{"formula": "tetragonal Sn₂AuNiLa", "sg": "P4/nmm", "xc": "r2SCAN", "average partial charge on lanthanum by Bader partitioning [e]": 1.55, "average partial charge on nickel by Bader partitioning [e]": -0.66, "average partial charge on gold by Bader partitioning [e]": -0.88, "average partial charge on tin by Bader partitioning [e]": 0.00}
{"formula": "Bi2(SO4)3", "sg": "R-3", "xc": "r2SCAN", "average partial charge on bismuth by Bader partitioning [e]": 2.24, "average partial charge on sulfur by Bader partitioning [e]": 4.10, "average partial charge on oxygen by Bader partitioning [e]": -1.40}
{"formula": "orthorhombic La₃As₂O", "sg": "Pnma", "xc": "r²SCAN+rVV10", "average partial charge on lanthanum by Bader partitioning [e]": 1.66, "average partial charge on arsenic by Bader partitioning [e]": -1.80, "average partial charge on oxygen by Bader partitioning [e]": -1.37}
{"formula": "tetragonal AlCa₂Si₂", "sg": "P4/mbm", "xc": "r2SCAN", "average partial charge on calcium by Bader partitioning [e]": 1.31, "average partial charge on aluminum by Bader partitioning [e]": 0.60, "average partial charge on silicon by Bader partitioning [e]": -1.61}